Calculated properties

| Crystal | Symmetry | Case | Functional | Remark | Tungsten-183 isotropic HFCC [MHz] |
|---|---|---|---|---|---|
| HZO | #7 | Mg-W pair (Mg_Hf–W_Hf), polar orthorhombic phase, Hf and Zr in alternate (001) planes, charge -1, spin 1/2, about C1 symmetry, nucleus: W with 7 O at 1.92 to 2.27 Å, part of the defect and with the most spin | DD-PBE0 on HSE06 geometries | transition-metal guests' couplings missed their lab check; much of the isotropic part may be the PAW potential's error; the PAW potential made test molecules' isotropic parts too large; the orbital term is left out, and may be large; the isotropic part lacks core polarization | -195 |
| IGZO | #10 | W-Zn pair (W_In–Zn_Ga), Ga and Zn ordered in rows, charge +1, spin 1/2, on the In site with 6 O at a mean 2.19 Å, about C1 symmetry, nucleus: W with 6 O at 1.87 to 2.07 Å, part of the defect and with the most spin | PBEsol on HSE06 geometries | transition-metal guests' couplings missed their lab check; much of the isotropic part may be the PAW potential's error; the PAW potential made test molecules' isotropic parts too large; the orbital term is left out, and may be large; the isotropic part lacks core polarization | -32.8 |